Simulation summary

[TASK] BiTaO4 in P-1, C_O (site 8 of 8), 1/16 substitution: total magnetic moment per cell = 1.995 μ_B, largest single-site spin moment (m_max) = 0.829 μ_B
[HSE06 hybrid DFT] NaSrTa2O6 in Cmmm, neutral H_i, supercell size: 30 atoms: DOS near EF (about ±0.4 eV) = 0.139 states/eV per atom